hexagonal PdSrO3 (P6_3mc, hexagonal) was studied in TPSS, where its formation energy equals -1.46 eV/atom. rhombohedral Al7P5Sb2 (R3m, rhombohedral) was studied in HSE06, where its formation energy equals -0.54 eV/atom. rhombohedral ScSbO3 (R3m, rhombohedral) was studied in LAK, where its formation energy equals -2.68 eV/atom. tetragonal ZrBa2S2Te2 (I4/mmm, tetragonal) was studied in HSE06 (remark: doubtful: it includes the strain energy of another functional's geometry), where its formation energy equals -1.94 eV/atom. Within r²SCAN+D3(BJ), trigonal ordered Cd0.5Hg0.5Se (P3m1, trigonal) (remark: doubtful: it includes the strain energy of another functional's geometry) is found to have a formation energy of -0.49 eV/atom. Within r2SCAN, orthorhombic ordered In0.5Ga0.5BAs2 (Amm2, orthorhombic) is found to have a formation energy of 0.02 eV/atom. orthorhombic TiZr2SiO8 (Imm2, orthorhombic) was studied in TM (remark: doubtful: it includes the strain energy of another functional's geometry), where its formation energy equals -3.12 eV/atom. HfPtNiGa (P-6m2) was studied in PBEsol, where its formation energy equals -0.81 eV/atom. Within r2SCAN, tetragonal ZnAuTi4 (P4/mmm, tetragonal) is found to have a formation energy of -0.29 eV/atom. orthorhombic AuPdRhZr (Pmmm, orthorhombic) was studied in rev-vdW-DF2, where its formation energy equals -0.75 eV/atom. Sn4HfS4Se6 (P3m1) was studied in SCAN (remark: doubtful: it includes the strain energy of another functional's geometry), where its formation energy equals -0.63 eV/atom. Within LDA, monoclinic Al2C3 (C2/m, monoclinic) (remark: doubtful: it includes the strain energy of another functional's geometry) is found to have a formation energy of 0.56 eV/atom. Within TM, tetragonal GaYO2S (P4mm, tetragonal) is found to have a formation energy of -2.43 eV/atom. monoclinic ScYRb2S4 (P2/m, monoclinic) was studied in SevenNet-0 (machine-learned potential), where its formation energy equals -1.79 eV/atom. TaMoRuPt (Pmmm) was studied in BEEF-vdW, where its formation energy equals -0.33 eV/atom. LaTaO4 (I41/a) was studied in PBEsol, where its formation energy equals -3.28 eV/atom.